With HISS, we obtain for the calcium–vacancy complex (Ca_Al–v_N) in aluminium nitride (AlN) (spin state with total moment 1 μB for defect charge +1 and 0 μB for defect charge 0) an offset ΔQ of the potential energy curve minima for charge states +1 and 0 of 3.46 amu^½ Å and a largest single-atom relaxation between charge states +1 and 0 of 0.54 Å. With PBE0-D3(BJ)//ωB97X-D3(BJ), we obtain for the gas-phase dissociation YCp2(SiH3) → YCp(SiH3) + Cp (remark: not checked against measurements) a D_0 of 4.62 eV. With DD-PBE0 on HSE06 geometries, we obtain for the calcium–zinc complex (Ca_Ga–Zn_Ga) in β-gallia [C2/m] (charge -1, spin 1/2, on the Ga site with 4 O at a mean 1.84 Å and the Ga site with 6 O at a mean 2.00 Å, about C1 symmetry, nucleus: Zn with 4 O at 1.88 to 1.97 Å, part of the defect, 1.97 Å from the atom with the most spin) (remark: the isotropic part lacks core polarization) an isotropic hyperfine coupling constant of ⁶⁷Zn of -13.6 MHz and a ⁶⁷Zn anisotropic hyperfine constant b (A∥ = a + 2b) of -1.63 MHz. With B3LYP-D4/C-PCM, we obtain for the first intermediate in the aqueous cleavage of the Si-N bond of Si(NH2)F2-NHSiH3 (a cluster model of silicon nitride) by HF with H3PO4 (3 further explicit waters, etchant at 1 mol/L, its parts already together, associative path; at this point: adduct) an internuclear distance of the scissile Si–N bond to the leaving group of 1.706 Å, a Si–O bond distance (new bond) of 1.685 Å and a ∠(new ligand–central atom–leaving group) of 124 °.